Computed values

Task: estimate the rev-vdW-DF2//r²SCAN+rVV10 result for the etch step *Ga + *SbH2 + HCl(g) → *Ga-Cl + SbH3(g) (HCl turning SbH2 into SbH3; once the site has reacted with 2 HCl) on clean GaSb(110) surface (1.58 nm² supercell) (remark: not checked against measurements; a higher saddle may lie on the way; the saddle covers only a later part of the step; the saddle covers only part of the step).
Answer: reverse barrier (from the adsorbed products) 0.14 eV

Q: What does RPBE//r²SCAN+rVV10 give for the etch step (*Si)SiCl3 + Br(g) → *Si• + SiBrCl3(g) (Br• breaking the last Si-Si back bond; once the site has reacted with 2 Cl2) on Cl-terminated Si(100)-(2×1), one Cl per dimer atom (surface unit cell of 1.18 nm²) (remark: r2SCAN+rVV10 missed its lab check on barriers; a lower path may exist; includes the strain of a crowded layer; its electronic state is in doubt; semilocal DFT tends to lower or remove radicals' barriers)?
A: The reverse barrier (from the adsorbed products) is 5.70 eV.

Task: estimate the RPBE//r²SCAN+rVV10 result for the etch step (*O)2SiF2 + HF(g) + H2O(g) → (*O)SiF3 + *OH + H2O(g) (HF breaking the Si-O back bond, with H2O as the proton's relay; once the site has reacted with 1 HF) on a-SiO2 surface at a coverage of 4.1 F nm⁻² (Si center, neighbors before reaction F (1.56 Å), F (1.57 Å), O (1.60 Å) and O (1.60 Å), scission of the 1.60 Å bond, 1.45 nm² cell) (remark: r2SCAN+rVV10 missed its lab check on barriers; a barrierless path may exist; a higher saddle may lie on the way; one patch of a glass that a learned potential made; one site of one small amorphous model; the saddle covers only a later part of the step; the saddle covers only part of the step; the surface is metastable, as it has a lower form).
Answer: reverse barrier (from the adsorbed products) 0.79 eV

Q: What does rev-vdW-DF2//r²SCAN+rVV10 give for the reaction Mg(C5H5)2(g) → MgC5H5* + C5H5* (dissociative adsorption; MgC5H5 goes to the N atom and C5H5 to the In atom) at two bonded surface atoms (bare In and bare N) on clean InN(10-10) (1.61 nm² cell) (remark: r2SCAN+rVV10 missed its lab check on barriers; a higher saddle may lie on the way; the saddle covers only a later part of the step; the saddle covers only part of the step; the saddle may be that of another motion)?
A: The reverse barrier (from an intermediate) is 0.11 eV.

Task: estimate the rev-vdW-DF2//r²SCAN+rVV10 result for the reaction N-SiH3* + N2H4 → N-SiH2(NHNH2)* + H2 (co-reactant's ligand exchange; following N-H* + SiH3(NiPr2) → N-SiH3* + HNiPr2; the grafted Si is bonded to one NH of the surface) on (0001) surface of β-Si3N4 covered with NH2 (6.0 nm⁻²) and NH (6.0 nm⁻²) (1.50 nm² surface cell) (remark: r2SCAN+rVV10 missed its lab check on barriers; a higher saddle may lie on the way; the saddle covers only a later part of the step; the saddle covers only part of the step).
Answer: reverse barrier (from the adsorbed products) 1.39 eV

Q: What does HISS give for an interfacial Si dangling bond with two Si and one Ge neighbours at SiO2 on Si0.75Ge0.25(110) coherently strained to Si (0.8 Å into the Si0.75Ge0.25 from interface 2, total charge 0, reaction: Si• + H2O → Si-OH + H) (remark: one path at one site in one model; the bonds that change differ from those named; the released atom ends up bonded, not free; an end point may not be fully relaxed; not checked against measurements)?
A: The reverse barrier is 0.53 eV.

Task: estimate the RPBE//r²SCAN+rVV10 result for the reaction O-H* + HfCl4 → O-HfCl3* + HCl (first ligand exchange) on hydroxylated (001) surface of monoclinic HfO2, bearing 7.6 bridging OH groups per square nanometre (surface cell area 1.06 nm²) (remark: r2SCAN+rVV10 missed its lab check on barriers; a higher saddle may lie on the way; a lower path may exist; the saddle covers only a later part of the step; the saddle covers only part of the step).
Answer: reverse barrier (from the adsorbed products) 0.74 eV

Task: estimate the rev-vdW-DF2//r²SCAN+rVV10 result for the etch step *Al + *NH + HF(g) + HF(g) → *Al-F + *NH-H + HF(g) (HF splitting its H-F bond over Al and NH, with a second HF as the proton's relay) on OH/H-terminated AlN(10-10) (one OH per surface Al, one H per surface N) (0.93 nm² supercell) (remark: not checked against measurements; a higher saddle may lie on the way; other bonds change too; the saddle covers only a later part of the step; the saddle covers only part of the step; the surface is metastable, as it has a lower form).
Answer: reverse barrier (from the adsorbed products) 0.02 eV